DFT results

formula & symmetry & functional & remark & result \\
\hline
Ca2InN & Cmcm & r²SCAN & metallic, and in good metals electrons carry most of the heat & electronic part of the thermal conductivity at 300 K derived from the electrical resistivity via the W–F law 7.1 W m-1 K-1; ratio of bulk to shear moduli (K/G) 1.44; speed of sound (longitudinal) 4.84 km/s; transverse sound velocity 2.91 km/s; average speed of sound 3.21 km/s; Debye temperature TD 342 K; minimum lattice thermal conductivity 0.76 W m-1 K-1 \\
C₁₃H₁₈N₂O₅ & P1̄ & r²SCAN+rVV10 & - & 2p orbital population per N atom (occupied states) 3.9; DOS-weighted average of E − E_VBM over occupied N 2p states -4.83 eV \\